Within r²SCAN, the (101) face of Ni$_5$Cr (P4/mmm) (9.5 Å slab) (remark: doubtful) is found to have an electron work function of 4.41 eV.

The (110) face of AlPtTa (F-43m) (14.9 Å slab) was studied in r²SCAN, where its electron work function equals 4.33 eV.

Within rMS-RPBEl, the (110) face of MoTaHf$_2$Si$_2$ (Pmc2$_1$) (9.7 Å slab) is found to have an electron work function of 2.97 eV.

The (11-20) surface of SrPdP (P-6m2) (8.2 Å film) was studied in GGA-PBEsol, where its electron work function equals 3.47 eV.

The (110) face of CoMo$_2$Ti$_3$ (P4/mmm) (8.7 Å slab) was studied in GGA-PBEsol, where its electron work function equals 4.42 eV.

Within GGA-PBEsol, the (110) surface of La2InGa (Fm-3m) (8.1 Å film) is found to have an electron work function of 3.40 eV.

Within HSE06, the (100) face of Ni$_4$Co$_4$Mn (I4/mmm) (7.4 Å slab) is found to have an electron work function of 3.99 eV.

The (001) face of Ta$_3$Li$_2$N$_5$ (C2/m) (9.6 Å slab) was studied in HSE06, where its electron work function equals 2.97 eV.

Within HSE06, a sheet of Nb2AgF12 is found to have an electron work function of 9.04 eV.

Within rev-vdW-DF2, a (100) film of NbIr2Cu (about 8 Å thick ({110} on the underlying tetragonal axes), with Zn for the outermost Cu) is found to have an electron work function of 4.94 eV.

The (11-20) face of GaPt$_2$Mg$_4$Ge (P-6m2) (4.4 Å slab) was studied in r²SCAN, where its electron work function equals 3.85 eV.

Within optPBE-vdW, the (110) face of W$_5$Nb$_2$Ta$_3$ (P2/m) (4.7 Å slab) is found to have an electron work function of 4.18 eV.

Within HSE06, the (101) face of AgAu$_4$Mn (P4/mmm) (12.5 Å slab) (remark: not the ground state) is found to have an electron work function of 4.59 eV.

Within HSE06, the (11-20) surface of Zr4SnC2Se (P-6m2) (6.8 Å film) is found to have an electron work function of 3.17 eV.

Within MS-PBEl, the (101) surface of CaRuP (P4/nmm) (10.4 Å film) (remark: doubtful: the cells may differ in a second way, such as a distortion that only some of them made, so their differences needn't come from the stated change) is found to have an electron work function of 3.20 eV.

Within r2SCAN+rVV10, the (110) face of MnCr$_2$V (F-43m) (8.0 Å slab) (remark: doubtful: the run may have ended in a false, metastable or unconverged electronic or spin state) is found to have an electron work function of 4.81 eV.